formula  space group  system  functional  computed band gap [eV]
Zn2GeSiAs4  I-42m  -  HSE06  0.46
Be1 Hg2 Se1 Te2  Imm2, No. 44  -  HSE06  0.79
H4 O2 S1 Se1 Si2  Pc, No. 7  P = 3 GPa  DD-RSH-CAM  5.42
C7H10O5  P1, No. 1  P = 2 GPa  mBJ  6.68
Mn2 Nb1 Ni4 Ta1  P4/mmm, No. 123  +1% [001] uniaxial strain  TM  0.00
Si1 Zn2  Fm-3m, No. 225  -  HSEsol  0.00
Cd2Zn4SSe5  Cm  -  HSE06  2.07
Al1 Br1 F2  C2/m, No. 12  -  HSE06+D3  5.74